{"compound": "Mg diffusion along the Σ11 (113)[1-10] symmetric tilt grain boundary in fcc Rh", "method": "GGA-PBEsol", "remark": "the same calculation in r2SCAN missed its lab check", "energy penalty for substitutional occupancy by Mg relative to its most stable state there [eV]": 0.00, "relative stability of the Mg_Rh–V_Rh pair (energy above the most stable Mg state there) [eV]": 1.23}
{"compound": "diffusive transport of magnesium along the Σ5[001](210) symmetric tilt GB in molybdenum (bcc)", "method": "GGA-PBEsol", "remark": "the same calculation in r2SCAN missed its lab check", "energy penalty for substitutional occupancy by Mg relative to its most stable state there [eV]": 0.00, "relative stability of the Mg_Mo–V_Mo pair (energy above the most stable Mg state there) [eV]": 0.47, "ΔE of the Mg interstitial or interstitialcy vs. the most stable Mg configuration there [eV]": 2.16}